DFT results

When an ordered monolayer of the amine C4H11N (R-NH2 → RNH2*, R = butyl) on bare tetragonal SrTiO3(001), SrO-ended is calculated with BEEF-vdW on rev-vdW-DF2 geometries (remark: not checked against measurements; a small difference, which magnifies errors), the reaction energy ΔEr per molecule inserted into the monolayer (from 3.30 to 4.95 molecules/nm², negative if downhill) is -1.0 eV.
We ran BEEF-vdW on rev-vdW-DF2 geometries on an ordered monolayer of the thiol C12H26S (R-SH → RS* + ½ H2, R = dodecyl) on clean NiAl(110) surface (remark: not checked against measurements; a small difference, which magnifies errors) and found that its reaction energy ΔEr per molecule inserted into the monolayer (from 3.46 to 4.33 molecules/nm², negative if downhill) is -1.1 eV.
When an ordered monolayer of the thiol C7H8S (R-SH → RS* + H*, R = benzyl, H* on a surface anion) on bare wurtzite ZnO(10-10) is calculated with r2SCAN+rVV10 on rev-vdW-DF2 geometries (remark: not checked against measurements; a small difference, which magnifies errors), the reaction energy ΔEr per molecule inserted into the monolayer (from 2.39 to 2.98 molecules/nm², negative if downhill) is -1.9 eV and the reaction energy ΔEr per molecule inserted into the monolayer (from 2.98 to 3.98 molecules/nm², negative if downhill) is -2.1 eV.
We ran r2SCAN+rVV10 on rev-vdW-DF2 geometries on an ordered monolayer of the thiol C6H5F9S (R-SH → RS* + ½ H2, R = 1H,1H,2H,2H-perfluorohexyl) on clean TiN(100) surface (remark: not checked against measurements; a small difference, which magnifies errors) and found that its reaction energy ΔEr per molecule inserted into the monolayer (from 2.80 to 3.20 molecules/nm², negative if downhill) is -2.0 eV and its reaction energy ΔEr per molecule inserted into the monolayer (from 3.20 to 3.74 molecules/nm², negative if downhill) is -1.4 eV.
When an ordered monolayer of the carboxylic acid C12H24O2 (R-COOH → RCOO* + H*, R = undecyl, H* on a surface anion) on clean AlN(10-10) surface is calculated with r2SCAN+rVV10 on rev-vdW-DF2 geometries (remark: not checked against measurements; a small difference, which magnifies errors), the reaction energy ΔEr per molecule inserted into the monolayer (from 2.59 to 3.24 molecules/nm², negative if downhill) is -5.8 eV and the reaction energy ΔEr per molecule inserted into the monolayer (from 3.24 to 4.32 molecules/nm², negative if downhill) is -3.1 eV.
When an ordered monolayer of the sulfonic acid C6H6O3S (R-SO3H → RSO3* + ½ H2, R = phenyl) on bare Co(0001) substrate is calculated with optB88-vdW on rev-vdW-DF2 geometries (remark: not checked against measurements; a small difference, which magnifies errors), the reaction energy ΔEr per molecule inserted into the monolayer (from 3.17 to 3.81 molecules/nm², negative if downhill) is -1.9 eV and the reaction energy ΔEr per molecule inserted into the monolayer (from 3.81 to 4.76 molecules/nm², negative if downhill) is -2.0 eV.
We ran r2SCAN+rVV10 on rev-vdW-DF2 geometries on an ordered monolayer of the phosphonic acid C6H6F9O3P (R-PO(OH)2 → RPO3H* + H*, R = 1H,1H,2H,2H-perfluorohexyl, H* on a surface anion) on clean anatase TiO2(101) surface (remark: not checked against measurements; a small difference, which magnifies errors) and found that its reaction energy ΔEr per molecule inserted into the monolayer (from 2.07 to 2.58 molecules/nm², negative if downhill) is -3.5 eV and its reaction energy ΔEr per molecule inserted into the monolayer (from 2.58 to 3.45 molecules/nm², negative if downhill) is -2.5 eV.
When an ordered monolayer of the alkene C12H7F17 (Si-H* + R-CH=CH2 → Si-CH2CH2R*, R = 1H,1H,2H,2H-perfluorodecyl) on H-terminated Si(110) (one H per surface Si atom) is calculated with optB88-vdW on rev-vdW-DF2 geometries (remark: not checked against measurements; a small difference, which magnifies errors), the reaction energy ΔEr per molecule inserted into the monolayer (from 2.39 to 3.19 molecules/nm², negative if downhill) is -2.6 eV.